Computed values

trigonal SrMgAu2Ga2 in P-3m1, #164, (10-10) slab, 3.9 Å thick film by DFT (r2SCAN) -> surface energy σ 1.1 J m-2
tetragonal MnPd2Ga in I4/mmm, #139, (100) slab, 4.0 Å thick film by MACE-MPA-0 (machine-learned potential) -> surface energy σ 1.2 J m-2
cubic FeCoAl2 in Fm-3m, #225, (110) slab, 10.0 Å thick film by MS1 (remark: doubtful: it includes the strain energy of another functional's geometry) -> surface energy σ 2.4 J m-2
rhombohedral MgLaSc2Pd4 in R-3m, #166, (11-20) slab, 11.4 Å thick film by DFT (r2SCAN) -> surface energy σ 1.2 J m-2
Y3Te2S2 in C2/m, (001) surface, 21.5 Å film by DFT (PBEsol) -> surface energy σ 0.4 J m-2
rhombohedral InAl4AsSb4 in R3m, #160, (11-20) slab, 4.3 Å thick film by SevenNet-l3i5 (machine-learned potential) -> surface energy σ 0.4 J m-2
monoclinic TiTaO4 in P2/c, #13, (010) slab, 16.9 Å thick film by PET-OMat-S (machine-learned potential) -> surface energy σ 1.3 J m-2
rhombohedral Ag6Al in R-3, #148, (0001) slab, 11.6 Å thick film by DFT (PBEsol) -> surface energy σ 1.0 J m-2
BaMgAu2Al2 in P-3m1, (11-20) surface, 9.0 Å film by r2SCAN+D4 -> surface energy σ 1.0 J m-2
monoclinic SrVO3 in P21/m, #11, (010) slab, 4.0 Å thick film by DFT (LDA) (remark: doubtful: it includes the strain energy of another functional's geometry) -> surface energy σ 0.8 J m-2
monoclinic LiAuP2 in C2/m, #12, (010) slab, 4.8 Å thick film by r2SCAN+SOC (remark: doubtful: it includes the strain energy of another functional's geometry) -> surface energy σ 0.5 J m-2
Zr4NiP in P4/mcc, (101) surface, 4.1 Å film by hybrid DFT (HSE06) (remark: doubtful: it includes the strain energy of another functional's geometry) -> surface energy σ 1.8 J m-2
tetragonal CdSnBi2 in I-42d, #122, (110) slab, 9.5 Å thick film by mBEEF (remark: doubtful: it includes the strain energy of another functional's geometry) -> surface energy σ 0.4 J m-2
monoclinic ScHfAu4 in C2/m, #12, (010) slab, 5.3 Å thick film by hybrid DFT (HSE06) (remark: doubtful: it includes the strain energy of another functional's geometry) -> surface energy σ 1.9 J m-2
Ta4WCr in P4/mmm, (110) surface, 4.5 Å film by DFT (PBEsol) -> surface energy σ 2.9 J m-2
tetragonal SrMgAu5 in I-4m2, #119, (100) slab, 3.6 Å thick film by mBEEF (remark: doubtful: it includes the strain energy of another functional's geometry) -> surface energy σ 0.9 J m-2
tetragonal TaPd2Cu in I4/mmm, #139, (100) slab, 5.8 Å thick film by DFT (PBEsol) -> surface energy σ 2.5 J m-2
cubic Pd2AuZn in Fm-3m, #225, (110) slab, 6.6 Å thick film by PET-OMat-S (machine-learned potential) -> surface energy σ 1.0 J m-2
monoclinic NbW4Mo in C2/m, #12, (100) slab, 11.7 Å thick film by DFT (r2SCAN) -> surface energy σ 3.7 J m-2
orthorhombic CrMoAs2 in Pmc21, #26, (010) slab, 12.5 Å thick film by SevenNet-0 (machine-learned potential) -> surface energy σ 1.9 J m-2
tetragonal Hg2ZnSTe2 in I-4m2, #119, (100) slab, 4.3 Å thick film by HSEsol (remark: doubtful: it includes the strain energy of another functional's geometry) -> surface energy σ 0.2 J m-2
rhombohedral Co6Pd in R-3m, #166, (11-20) slab, 6.3 Å thick film by DFT (r2SCAN) -> surface energy σ 2.2 J m-2
cubic GdHg in Pm-3m, #221, (110) slab, 13.1 Å thick film by DFT (PBEsol) -> surface energy σ 0.9 J m-2
monoclinic Al2PN in Cm, #8, (010) slab, 5.2 Å thick film by PET-MAD-S 1.6 (machine-learned potential) -> surface energy σ 1.2 J m-2
tetragonal HfTiCu in P4/mmm, #123, (101) slab, 11.7 Å thick film by DFT (PBEsol) -> surface energy σ 2.3 J m-2
monoclinic Ag3TeS3 in P21/m, #11, (001) slab, 8.1 Å thick film by HSEsol (remark: doubtful: it includes the strain energy of another functional's geometry) -> surface energy σ 0.3 J m-2
trigonal BaSrZn2Sn2 in P-3m1, #164, (11-20) slab, 4.6 Å thick film by DFT (PBEsol) -> surface energy σ 0.8 J m-2
trigonal HfZrN in P3m1, #156, (11-20) slab, 8.1 Å thick film by DFT (PBEsol) -> surface energy σ 2.2 J m-2
rhombohedral Au6Zn8Ga in R-3, #148, (10-11) slab, 11.9 Å thick film by PET-OMAD-S (machine-learned potential) (remark: doubtful: the cells may differ in a second way, such as a distortion that only some of them made, so their differences needn't come from the stated change) -> surface energy σ 0.9 J m-2
rhombohedral Au2Sn3 in R-3c, #167, (11-20) slab, 10.9 Å thick film by HISS (remark: doubtful: it includes the strain energy of another functional's geometry) -> surface energy σ 0.7 J m-2
tetragonal CaIn2Ir4Ge4 in I-42m, #121, (001) slab, 13.1 Å thick film by vdW-DF3-opt1 (remark: doubtful: it includes the strain energy of another functional's geometry) -> surface energy σ 1.8 J m-2
PdBiTe in P213, (001) surface, 10.0 Å film by vdW-DF3-opt1 (remark: doubtful: it includes the strain energy of another functional's geometry) -> surface energy σ 0.6 J m-2